- reaction C6H6* → CHCHCHCHCHCH* on Mo(110): harmonic transition-state theory on rev-vdW-DF2 (remark: this method missed its lab check on barriers) log10 k_fwd (s⁻¹) at 200 °C 2.4, log10 k_fwd (s⁻¹) at 300 °C 4.2, log10 k_fwd (s⁻¹) at 400 °C 5.5, base-10 logarithm of the reverse reaction rate constant in s⁻¹ at 300 °C 1.7, log10 of the reaction probability per incident gas molecule at 300 °C 0.0
- Mo(NH3)(CO)5* → Mo(NH3)(CO)4* + CO* on the Mo/N-terminated β-Mo2N(001) surface: harmonic transition-state theory on RPBE//rev-vdW-DF2 (remark: an earlier saddle may be higher; the saddle is mainly another motion than the bond's breaking) log10 k_fwd (s⁻¹) at 200 °C 9.2, log10 k_fwd (s⁻¹) at 300 °C 9.9, log10 k_fwd (s⁻¹) at 400 °C 10.3, log10 of the backward rate constant in site⁻¹ s⁻¹ at 300 °C and unit coverages 1.3
- SiCl2OH* → SiClOH* + Cl* on Ru/Si-terminated RuSi(110) with the CsCl structure: harmonic transition-state theory on r2SCAN+rVV10//rev-vdW-DF2 (remark: the same calculation in rev-vdW-DF2 missed its lab check on barriers) log10 k_fwd (s⁻¹) at 200 °C 5.7, log10 k_fwd (s⁻¹) at 300 °C 7.0, log10 k_fwd (s⁻¹) at 400 °C 8.0, log10 of the backward rate constant in site⁻¹ s⁻¹ at 300 °C and unit coverages 10.6
- the reaction Al(N(CH3)2)2Br* → Al(N(CH3)2)Br* + N(CH3)2* on Al-terminated Al3Ta(110): harmonic transition-state theory on r2SCAN+rVV10//rev-vdW-DF2 (remark: the same calculation in rev-vdW-DF2 missed its lab check on barriers) log10 k_fwd (s⁻¹) at 200 °C 2.3, log10 k_fwd (s⁻¹) at 300 °C 4.2, log10 k_fwd (s⁻¹) at 400 °C 5.6, log10 of the backward rate constant in site⁻¹ s⁻¹ at 300 °C and unit coverages 7.0, log10 of the reaction probability per incident gas molecule at 300 °C 0.0
- Hf(N(CH3)2)2* → Hf(N(CH3)2)* + N(CH3)2* on the Hf/N-terminated HfN(100) surface: harmonic transition-state theory on rev-vdW-DF2 (remark: this method missed its lab check on barriers; the program warned about an electronic state) log10 k_fwd (s⁻¹) at 200 °C -2.9, log10 k_fwd (s⁻¹) at 300 °C -0.2, log10 k_fwd (s⁻¹) at 400 °C 1.8, log10 of the backward rate constant in site⁻¹ s⁻¹ at 300 °C and unit coverages 9.2
- decomposition of adsorbed CNH to adsorbed NH and adsorbed atomic carbon on Al/Ni-terminated NiAl(110): harmonic transition-state theory on rev-vdW-DF2 (remark: this method missed its lab check on barriers) log10 k_fwd (s⁻¹) at 200 °C 2.5, log10 k_fwd (s⁻¹) at 300 °C 4.3, log10 k_fwd (s⁻¹) at 400 °C 5.6, log10 of the backward rate constant in site⁻¹ s⁻¹ at 300 °C and unit coverages 1.4
- elementary step CHCHCH* → C2H2* + CH* on NiSi(111) with mixed Ni/Si termination: harmonic transition-state theory on RPBE//rev-vdW-DF2 (remark: a much lower path may exist) log10 k_fwd (s⁻¹) at 200 °C -5.3, log10 k_fwd (s⁻¹) at 300 °C -2.2, log10 k_fwd (s⁻¹) at 400 °C 0.1, log10 of the backward rate constant in site⁻¹ s⁻¹ at 300 °C and unit coverages -0.4
- reaction (Cp)* → CHCHCHCHCH* on Rh(111) precovered with 3.0 I per nm², supercell area of 1.01 nm²: harmonic transition-state theory on RPBE//rev-vdW-DF2 log10 k_fwd (s⁻¹) at 200 °C -1.0, log10 k_fwd (s⁻¹) at 300 °C 1.5, log10 k_fwd (s⁻¹) at 400 °C 3.2, base-10 logarithm of the reverse reaction rate constant in s⁻¹ at 300 °C 6.8
- hydrogen loss from adsorbed CH3NH2 (CH3NH2* → CH2NH2* + H*) on the Si/Ti-terminated C54-TiSi2(131) slab with bulk axes a < b < c: harmonic transition-state theory on r2SCAN+rVV10//rev-vdW-DF2 (remark: the same calculation in rev-vdW-DF2 missed its lab check on barriers) log10 k_fwd (s⁻¹) at 200 °C 2.1, log10 k_fwd (s⁻¹) at 300 °C 3.8, log10 k_fwd (s⁻¹) at 400 °C 4.9, log10 of the backward rate constant in site⁻¹ s⁻¹ at 300 °C and unit coverages 7.4, log10 of the reaction probability per incident gas molecule at 300 °C 0.0
- SiHN(CH3)2* → N(CH3)2* + SiH* over the Si-terminated (011) facet of IrSi (b < a < c): harmonic transition-state theory on r2SCAN+rVV10//rev-vdW-DF2 (remark: the same calculation in rev-vdW-DF2 missed its lab check on barriers) log10 k_fwd (s⁻¹) at 200 °C 5.8, log10 k_fwd (s⁻¹) at 300 °C 7.2, log10 k_fwd (s⁻¹) at 400 °C 8.2, log10 of the backward rate constant in site⁻¹ s⁻¹ at 300 °C and unit coverages 11.3
- the reaction dmap* → CH3N(CH2)CH2CH(CH3)O* + H* on Ni-terminated δ-Ni2Si(100) (axes b < a < c), dmap: 1-dimethylamino-2-propoxide: harmonic transition-state theory on rev-vdW-DF2 (remark: this method missed its lab check on barriers) log10 k_fwd (s⁻¹) at 200 °C 3.4, log10 k_fwd (s⁻¹) at 300 °C 5.0, log10 k_fwd (s⁻¹) at 400 °C 6.2, log10 of the backward rate constant in site⁻¹ s⁻¹ at 300 °C and unit coverages 7.3
- elementary step AlH3* + * → AlH2* + H* on RuAl(100) with Al termination: harmonic transition-state theory on r2SCAN+rVV10//rev-vdW-DF2 (remark: the same calculation in rev-vdW-DF2 missed its lab check on barriers) log10 k_fwd (s⁻¹) at 200 °C 2.2, log10 k_fwd (s⁻¹) at 300 °C 4.1, log10 k_fwd (s⁻¹) at 400 °C 5.5, log10 of the backward rate constant in site⁻¹ s⁻¹ at 300 °C and unit coverages 9.4, log10 of the reaction probability per incident gas molecule at 300 °C 0.0
- hydrogenation of hfac* by HCOOH* to hfacH* and HCOO* on Ru(0001), Hhfac: hexafluoroacetylacetone (enol), hfac: hexafluoroacetylacetonate: harmonic transition-state theory on optB88-vdW//rev-vdW-DF2 (remark: the same calculation in rev-vdW-DF2 missed its lab check on barriers; a lower minimum lies just before the saddle) lg(kf/s⁻¹) at 200 °C, site-normalised, unit coverages 12.4, lg(kf/s⁻¹) at 300 °C, site-normalised, unit coverages 12.4, lg(kf/s⁻¹) at 400 °C, site-normalised, unit coverages 12.4
- surface reaction AlH2(CH2CHCH2)_ads → AlH(CH2CHCH2)_ads + H_ads on IrAl(110), Al/Ir termination: harmonic transition-state theory on optB88-vdW//rev-vdW-DF2 (remark: the same calculation in rev-vdW-DF2 missed its lab check on barriers; a bond is so stretched that an adsorbate may be little more than its pieces) log10 k_fwd (s⁻¹) at 200 °C 12.1, log10 k_fwd (s⁻¹) at 300 °C 12.3, log10 k_fwd (s⁻¹) at 400 °C 12.4
- reaction Mo((CH3)3CN)* → Mo(CH3C(CH2)(CH3)N)* + H* on Si-terminated hexagonal MoSi2(10-11): harmonic transition-state theory on optB88-vdW//rev-vdW-DF2 (remark: the same calculation in rev-vdW-DF2 missed its lab check on barriers) log10 k_fwd (s⁻¹) at 200 °C -5.2, log10 k_fwd (s⁻¹) at 300 °C -2.2, log10 k_fwd (s⁻¹) at 400 °C -0.1, log10 of the backward rate constant in site⁻¹ s⁻¹ at 300 °C and unit coverages -3.1
- reaction Ir(Cp)* → Ir(cyclo[CCHCHCHCH])* + H* on Ir(111): harmonic transition-state theory on rev-vdW-DF2 (remark: this method missed its lab check on barriers) log10 k_fwd (s⁻¹) at 200 °C -1.8, log10 k_fwd (s⁻¹) at 300 °C 0.7, log10 k_fwd (s⁻¹) at 400 °C 2.4, log10 of the backward rate constant in site⁻¹ s⁻¹ at 300 °C and unit coverages 6.3